VIr2Rh in P4/mmm, +2% biaxial strain in the (110) plane, other dimensions held by DFT-LDA → density of states within about 0.2 eV of the Fermi level 0.576 states/eV per atom, mean Fermi velocity 4.703 10⁵ m/s, energy relative to the unstrained cell 26.51 meV/atom, mean in-plane stress, positive in tension 15.37 GPa